Simulation summary

PW6B95-D3(BJ)//ωB97X-D3(BJ) run on gas-phase abstraction Ti(N(CH3)2)2Cl2 + Cl → Ti(CH3NCH2)(N(CH3)2)Cl2 + HCl (remark: the same calculation in ωB97M-V missed its lab check on transition metals' reaction enthalpies) finished: reaction enthalpy at 298 K = -112.1 kJ/mol
LAK on r2SCAN geometries run on non-crystalline InGaZnO4 formed by cooling at 3 kelvin per picosecond, O atom (bonded to 2 In and 2 Ga; 3.35 Å from the defect) at an O vacancy holding one H (charge +1; as H on metal; the missing O was bonded to 1 In, 1 Ga and 1 Zn; nearest metals Ga at 1.9 Å, Zn at 1.9 Å, In at 2.2 Å, Ga at 3.5 Å and Ga at 3.5 Å) (remark: such values missed their lab check; a learned potential made the glass) finished: quadrupole coupling C_Q of ¹⁷O = 2.28 MHz
r2SCAN ΔSCF on r2SCAN+rVV10 geometries run on bare (10-10) β-Si3N4, surface Si atom (bonded to 3 N, and to Br of the adsorbate; 0.2 Å above the adsorbate-free surface's top heavy atom) beside intact adsorbed HBr, at a coverage of 0.76/nm² (remark: its lab check passed, but had no case like this; at best metastable, as a reacted form is lower) finished: core-level Si 2p3/2 binding energy (from the vacuum level of the adsorbate-free surface, calibrated to one measured line) = 108.26 eV, core-level Si 2p3/2 binding-energy shift (relative to the substrate's own line) = 0.87 eV, initial-state part of the Si 2p3/2 shift (relative to the substrate's own line) = 0.87 eV, final-state (screening) part of the Si 2p3/2 shift (relative to the substrate's own line) = 0.00 eV
PBEsol on r2SCAN+rVV10 geometries run on a free-standing (101) film of 6 cation layers cut from polar orthorhombic (Pca21) Hf0.5Zr0.5O2, polar axis c, Hf and Zr in alternate planes, with 1 × (F⁻ added on the positive face and O replaced by F on the negative face) per 37 Å² cell (remark: not checked against measurements; the bare film is only metastable) finished: energy change from the bare film (per pair of charges put on the faces, taking up HF and giving off H2O, negative if favorable) = -3.780 eV
RPBE//rev-vdW-DF2 run on CH* on Si-terminated TaSi2(10-12) precovered with 15.7 Si*/nm², lateral cell area: 1.53 nm² (remark: the same calculation in rev-vdW-DF2 missed its lab check on clean surfaces; the surface itself rearranges; the layer rearranges into a higher form than its reference, and a lower one may exist; an adsorbed state may be short-lived; the layer has a lower arrangement that the search missed; the layer is metastable) finished: formation energy (against CH4(g) and H2(g)) = 1.02 eV, change in adsorption energy from the clean surface (positive if weaker) = -0.09 eV
r²SCAN run on La interstitial in a-Ta36Si14N50, largest interstitial voids as initial sites, relaxed, arithmetic mean over sites (remark: this method missed its lab check; a learned potential made the glass; other atoms move most in some hops; the glass settled further at some sites; an estimate, as the glass settled further at some sites; single hops understate the barrier to diffusion) finished: solution energy at the easiest hop's saddle (against bulk La) = 2.04 eV
HISS run on baddeleyite-type HfO2, Ni_i defect, total magnetic moment 1 μB for q = -1 and 0 μB for q = -2 (remark: one charge is never the lowest (negative U); a lower electronic state was found; such values missed their lab check) finished: vertical photoionization energy (electron release from charge -2) = 2.56 eV
r²SCAN run on α-Al2O3 in R-3c, Ge on Al's site next to a vacancy of Al, in its lowest form at each charge (remark: the spin is unsure; not checked against measurements) finished: transition level above valence band (0/-1) = 0.72 eV, pressure coefficient of the transition level's height above the valence band (0/-1) = 2 meV/GPa, pressure coefficient of the transition level's depth below the conduction band (0/-1) = 48 meV/GPa
PW6B95-D3(BJ)//ωB97X-D3(BJ) run on product complex of the gas-phase silylation Rh(Me-amd)(CO)2 + SiH4 → Rh(SiH3)(CO)2 + HMe-amd, singlet; HMe-amd: N,N'-dimethylacetamidine, Me-amd: N,N'-dimethylacetamidinate (remark: not checked against measurements) finished: enthalpy at 298 K relative to the separated reactants = -66.6 kJ/mol
r2SCAN+rVV10//rev-vdW-DF2 run on Mo(C6H6)2 adsorbed on tetragonal MoSi2(110) with mixed Mo/Si termination (remark: the same calculation in rev-vdW-DF2 missed its lab check) finished: adsorption energy (negative if bound) = -0.98 eV, formation energy (against Mo(s), CH4(g) and H2(g)) = 15.02 eV
r²SCAN run on a Si dangling bond (backed by three N) near the interface of Si3N4 on the polar faces of Al0.25Ga0.75N, 5.1 Å into the amorphous Si3N4 from interface 2, the N face, (000-1), of Al0.25Ga0.75N against Si3N4, total charge 0, reaction: Si-H → bare Si + H on a nearby anion (remark: one path at one site in one model; only H's modes are counted; not checked against measurements) finished: zero-point correction to the forward barrier (with hydrogen) = -0.067 eV, zero-point correction to the forward barrier (with deuterium) = -0.048 eV, zero-point correction to the reverse barrier (with hydrogen) = -0.149 eV, zero-point correction to the reverse barrier (with deuterium) = -0.106 eV, zero-point correction to the reaction energy (with hydrogen) = 0.082 eV, zero-point correction to the reaction energy (with deuterium) = 0.058 eV
GGA-PBEsol run on RuO2 in P42/mnm, rutile-type structure, in shear on (001) along [010], other stresses relaxed (remark: the same calculation in r2SCAN missed its lab check) finished: ideal shear strength (first peak of the true stress) = 32.7 GPa
HSE06-D3(BJ)//r2SCAN+rVV10 run on fluorinated wurtzite ZnO(10-10), with 11.9 F per nm², etch step *ZnF + *O + HF(g) + H2O(g) → *ZnF-F + *O-H + H2O(g), where F is shared with Zn and Zn (HF splitting its H-F bond over ZnF and O, with H2O as the proton's relay), at a site with one Zn that starts bonded to O at 1.88, O at 1.93, O at 1.99 and F at 2.05 Å, 1.34 nm² cell (remark: not checked against measurements; the surface is metastable, as it has a lower form) finished: co-adsorption energy of both molecules before reaction (negative if bound) = -1.32 eV, reaction energy (from the separated reactants to the separated products) = -0.80 eV, reaction energy (from the separated reactants to the adsorbed products, before desorption) = -1.72 eV, desorption energy of the gaseous product = 0.92 eV
CCSD(T)//ωB97X-D3(BJ) run on the gas-phase dissociative electron attachment e⁻ + AsMe2(NHtBu) → AsMe(NHtBu) + CH3⁻ (remark: not checked against measurements) finished: thermochemical threshold energy at 0 K = 2.56 eV
r²SCAN run on hexagonal La2O3, Ba_La defect finished: Bader charge of the Ba atom (defect charge +1) = 1.52 e, Bader charge of the Ba atom (defect charge -1) = 1.50 e
HISS + one-dimensional multiphonon theory with HSE06 coupling run on CuAu-I ordered In0.5Ga0.5As, Ru_Ga defect, total magnetic moment 0 μB for q = +1 and 1 μB for q = 0 (remark: such values missed their lab check badly, and real capture can be far faster) finished: direct multiphonon capture cross-section at 300 K (hole capture at charge 0) = 9.2e-15 cm²